First-principles data

| Compound | Symmetry | Method | Result |
|---|---|---|---|
| Bi₃LaSe₆ | P2₁/m | r2SCAN+rVV10 | c-axis hole effective mass 0.55 m_e; m*_h,b 1.1 m_e; hole effective mass perpendicular to the bc plane 9.9 m_e |
| double perovskite CoO₆Sr₂Te | - | r2SCAN+U | hole eff. mass (8° from bc-plane normal) 2.6 m_e; m*_h,b 2.9 m_e; m_h* (8° from c) 3.3 m_e |
| Tl2U3HfO12 | R-3m | DFT-r2SCAN | hole effective mass in the ab plane 6.4 m_e; c-axis hole effective mass 1.8 m_e |
| K₂O₆TaV | P4mm | DFT-r2SCAN | hole effective mass in the ab plane 1.1 m_e |